DFT results

| Compound | Case | Method | Remark | Electron affinity [eV] |
|---|---|---|---|---|
| Hf<sub>4</sub>Se<sub>3</sub>S<sub>5</sub> | isolated sheet, -2.4% equibiaxial in-plane strain | HSE06@PBE | - | 4.92 |
| HfTiSe4 | sheet, +0.75% biaxial strain in its plane | DFT (PBE) | - | 5.31 |
| BiSc<sub>2</sub>SbSe<sub>4</sub>Te<sub>2</sub> | isolated sheet, +1% equibiaxial in-plane strain | WC | doubtful | 3.24 |
| InSbTe<sub>3</sub> | isolated sheet, +0.75% equibiaxial in-plane strain | DFT (PBEsol) | doubtful | 4.61 |
| BiSbTe<sub>3</sub> | isolated sheet | PBEsol+D3 | doubtful | 4.30 |
| CuTe<sub>2</sub>Cl | isolated sheet | DFT (PBE) | - | 4.25 |
| ScSbTe<sub>3</sub> | isolated sheet | DFT (PBE) | - | 4.34 |
| MoWS<sub>4</sub> | isolated sheet, -0.75% equibiaxial in-plane strain | RPBE | - | 3.82 |
| HfSSe | isolated sheet | rSCAN | doubtful | 4.99 |
| GeSe | isolated sheet | DFT (r2SCAN) | - | 3.35 |
| Al<sub>2</sub>SeS | isolated sheet | revPBE+D3(BJ) | doubtful | 3.89 |
| BiSbSe<sub>3</sub> | isolated sheet | DFT (LDA) | doubtful | 5.04 |
| Hf2ZrS2Se4 | sheet, +2% biaxial strain in its plane | DFT (r2SCAN) | - | 5.03 |
| SnTi<sub>2</sub>ZrS<sub>8</sub> | isolated sheet, +4% equibiaxial in-plane strain | DFT (PBEsol) | - | 5.85 |
| PbO | isolated sheet | PW91 | - | 2.06 |
| W2MoS6 | sheet | DFT (PBEsol) | - | 3.93 |